Within r2SCAN, Hg₃AsS₄Br (P6₃mc) is found to have a volume of 26 Å³ per atom.
CuLi₂As (P6₃/mmc) was studied in PBE, where its formation energy equals -0.5 eV per atom.
Within r2SCAN, Li7CuF9 (C2) is found to have a formation energy of -2.9 eV per atom.
Within PBE, Sc₂YLaO₆ (Pmn2₁) is found to have a volume of 13 Å³ per atom.
Within r2SCAN, AuGd₂Ge₆ (C2/m) is found to have a volume of 21 Å³ per atom.
Within r2SCAN, minrecordite (CaZnC₂O₆) is found to have a computed least direct gap of 5.71 eV.
OsMnBiO₆ (P312) was studied in r²SCAN with spin-orbit coupling, self-consistent, where its self-consistent anisotropy constant K in r2SCAN equals 11.40 MJ/m³ and its self-consistent anisotropy energy per magnetic atom in r2SCAN equals 3.965 meV.
Within PBE, HfTl₂Br₆ (Fm3̄m) is found to have a volume of 35 Å³ per atom.
Within r2SCAN, MnZnKF₆ (Fddd) is found to have a volume of 14 Å³ per atom.
TaTiP (P6̄2m) was studied in PBE, where its computed band gap equals 0.0 eV.
Within PBE, Cr₃FeS₆ (R3̄) is found to have a density of 4.21 g/cm³, an energy above competing phases of 42 meV/atom and a cohesive energy of 4.20 eV/atom.
Within r²SCAN+D4, HgF (I4/mmm) is found to have a density of 10.04 g/cm³ and an energy above competing phases of -103 meV/atom. In experiments on it, the density is 8.73 g/cm³.